Computed values

formula & symmetry & case & method & remark & total spin moment ms of the cell [μB] \\
\hline
MnAgZn & P4/nmm & neutral antisite Mn on the Zn sublattice, 24-atom cell & hybrid DFT (HSE06) & doubtful & 33.08 \\